[r2SCAN on HSE06 geometries] 4H-SiC (space group P63mc), F on C's site next to Sc on Si's site, 4H polytype, charge +1, spin 1/2, on the hexagonal site of C and the quasi-cubic site of Si, about Cs symmetry, nucleus: F with 2 Si at 1.88 to 1.89 Å and 1 Sc at 2.12 Å, part of the defect, 2.66 Å from the atom with the most spin: net unpaired spin inside the atomic Voronoi polyhedron = 0.106 electrons
[PBEsol on HSE06 geometries] ferroelectric orthorhombic hafnia, Ti–Zr defect pair (Ti_{Hf}–Zr_{Hf}), charge -1, spin 1/2, about C1 symmetry, nucleus: Zr with 7 O at 2.04 to 2.30 Å, part of the defect, 3.73 Å from the atom with the most spin (remark: the electron may be partly the host's own): net unpaired spin inside the atomic Voronoi polyhedron = 0.021 electrons
[PBEsol on HSE06 geometries] silicon, Se–Te defect pair (Se_{Si}–Te_{Si}), charge +1, spin 1/2, about C3v symmetry, nucleus: Si with 4 Si at 2.35 to 2.36 Å, 3.87 Å from the atom with the most spin, mean of 3 alike (remark: probably depends on the cell's size; sensitive to the k-mesh): net unpaired spin inside the atomic Voronoi polyhedron = 0.009 electrons
[DFT-HSE06] rutile (titanium dioxide), vanadium-on-Ti substitution, charge 0, spin 1/2, about C2v symmetry, nucleus: V with 6 O at 1.73 to 2.16 Å, part of the defect and with the most spin (remark: its structure isn't quite that of the measured centre): net unpaired spin inside the atomic Voronoi polyhedron = 0.981 electrons, Ns↑ − Ns↓ in the atom's PAW sphere = 0.008 electrons, PAW-sphere p spin population of the atom = 0.008 electrons, d-projected spin magnetization within the atom's PAW sphere = 0.969 electrons
[r2SCAN on HSE06 geometries] tetragonal rutile tin dioxide, Os-on-Sn substitution (Os_{Sn}), charge +3, spin 1/2, about D2h symmetry, nucleus: Sn with 6 O at 2.05 to 2.12 Å, 5.87 Å from the atom with the most spin, mean of 4 alike: net unpaired spin inside the atomic Voronoi polyhedron = 0.001 electrons
[DFT-HSE06] m-zirconium dioxide, Ca–Ta defect pair (Ca_{Zr}–Ta_{Zr}), charge 0, spin 1/2, about C1 symmetry, nucleus: Ta with 7 O at 1.85 to 2.27 Å, part of the defect, 4.4 Å from the atom with the most spin (remark: this charge is never the stable one): net unpaired spin inside the atomic Voronoi polyhedron = 0.000 electrons
[PBEsol on HSE06 geometries] ordered Hf₀.₅Zr₀.₅O₂ (space group Pc), Ag-on-Hf substitution (Ag_{Hf}), polar orthorhombic phase, Hf and Zr in alternate (001) planes, charge 0, spin 1/2, about C1 symmetry, nucleus: Zr with 7 O at 2.02 to 2.27 Å, 2.1 Å from the atom with the most spin: net unpaired spin inside the atomic Voronoi polyhedron = -0.011 electrons
[DD-PBE0 on HSE06 geometries] zircon-type ZrSiO₄, Y-on-Zr substitution (Y_{Zr}), charge +1, spin 1, about C1 symmetry, nucleus: Y with 8 O at 2.20 to 2.61 Å, part of the defect, 2.61 Å from the atom with the most spin: net unpaired spin inside the atomic Voronoi polyhedron = 0.003 electrons
[DFT-HSE06] α-quartz silica, C–Zr defect pair (C_{Si}–Zr_{Si}), charge +1, spin 1/2, about C1 symmetry, nucleus: Si with 4 O at 1.60 to 1.63 Å, 3.4 Å from the atom with the most spin: net unpaired spin inside the atomic Voronoi polyhedron = 0.000 electrons
[PBEsol on HSE06 geometries] zinc-blende GaP (space group F-43m), N on P's site next to a vacancy of Ga, charge -1, spin 1, about C3v symmetry, nucleus: P with 4 Ga at 2.36 to 2.37 Å, 3.92 Å from the atom with the most spin, mean of 3 alike: net unpaired spin inside the atomic Voronoi polyhedron = 0.034 electrons
[DD-PBE0 on HSE06 geometries] alpha-quartz germania (space group P3₁21), Al–Si defect pair (Al_{Ge}–Si_{Ge}), charge 0, spin 1/2, about C1 symmetry, nucleus: Si with 4 O at 1.60 to 1.63 Å, part of the defect, 3.48 Å from the atom with the most spin (remark: HSE06, which gave the structure, may spread the hole too far): net unpaired spin inside the atomic Voronoi polyhedron = -0.001 electrons
[PBEsol on HSE06 geometries] β-Si3N4 (space group P63/m), C on N's site next to Mg on Si's site, charge 0, spin 1/2, on the N site with 3 Si at a mean 1.73 Å, about C1 symmetry, nucleus: Si with 3 N at 1.71 to 1.73 Å and 1 C at 1.91 Å, 1.91 Å from the atom with the most spin, the lower in isotropic coupling's size of 2 such: net unpaired spin inside the atomic Voronoi polyhedron = 0.008 electrons
[DD-PBE0 on HSE06 geometries] cubic Y2O3 (space group Ia-3), F on O's site next to N on O's site, charge -1, spin 1/2, about C1 symmetry, nucleus: Y with 6 O at 2.24 to 2.38 Å, 3.82 Å from the atom with the most spin (remark: this charge is never the stable one): net unpaired spin inside the atomic Voronoi polyhedron = 0.141 electrons
[PBEsol on HSE06 geometries] germanium, Sb-vacancy complex (Sb_{Ge}–V_{Ge}), at the measured lattice, charge -1, spin 1, about C3v symmetry, nucleus: Ge with 4 Ge at 2.45 to 2.50 Å, 2.5 Å from the atom with the most spin, mean of 6 alike (remark: the ground state is unsure; probably depends on the cell's size): net unpaired spin inside the atomic Voronoi polyhedron = 0.046 electrons
[PBEsol on HSE06 geometries] hafnon (hafnium silicate), B–N defect pair (B_{Si}–N_{O}), charge +3, spin 1/2, about C1 symmetry, nucleus: Hf with 8 O at 2.00 to 2.43 Å, 3.32 Å from the atom with the most spin: net unpaired spin inside the atomic Voronoi polyhedron = 0.020 electrons
[r2SCAN on HSE06 geometries] sapphire (aluminum oxide), C–C defect pair (C_{O}–C_{O}), charge -1, spin 1/2, about C1 symmetry, nucleus: C with 1 C at 1.59 Å and 4 Al at 1.92 to 2.13 Å, part of the defect, 1.59 Å from the atom with the most spin: net unpaired spin inside the atomic Voronoi polyhedron = 0.171 electrons
[DFT-HSE06] gallium nitride, Be–vacancy defect pair (Be_{Ga}–V_{Ga}), charge -2, spin 1, about C1 symmetry, nucleus: Ga with 4 N at 1.92 to 1.97 Å, 1.92 Å from the atom with the most spin: net unpaired spin inside the atomic Voronoi polyhedron = -0.004 electrons, Ns↑ − Ns↓ in the atom's PAW sphere = -0.007 electrons, PAW-sphere p spin population of the atom = -0.012 electrons, d-projected spin magnetization within the atom's PAW sphere = 0.009 electrons
[DFT-HSE06] hexagonal lanthana (space group P3̄m1), N–N defect pair (N_{O}–N_{O}), charge -1, spin 1/2, on the O site with 6 La at a mean 2.73 Å and the O site with 4 La at a mean 2.39 Å, about Cs symmetry, nucleus: La with 6 O at 2.37 to 2.80 Å and 1 N at 2.74 Å, 2.74 Å from the atom with the most spin (remark: this charge is never the stable one): net unpaired spin inside the atomic Voronoi polyhedron = -0.005 electrons, PAW-sphere p spin population of the atom = -0.001 electrons, d-projected spin magnetization within the atom's PAW sphere = -0.003 electrons, f component of the site's PAW-sphere spin magnetisation = -0.001 electrons
[PBEsol on HSE06 geometries] gallium arsenide, W-on-Ga substitution (W_{Ga}), charge +1, spin 1, about Td symmetry, nucleus: W with 4 As at 2.46 Å, part of the defect and with the most spin: net unpaired spin inside the atomic Voronoi polyhedron = 1.413 electrons